First-principles data

Formula & Space group & System & Method & Theoretical band gap Eg [eV] \\
\hline
CoPt2Pd2 & I4mm & in the CoPt2Ni2 lattice & DFT (r2SCAN) & 0.00 \\
NbS & P-6m2 & +2% biaxial strain in the (10-10) plane & WC+SOC & 0.00 \\
Sr2HfS4 & Pbam & - & AM05 & 1.43 \\
Mg2Zr3In3 & C222 & - & DFT (PBEsol) & 0.00 \\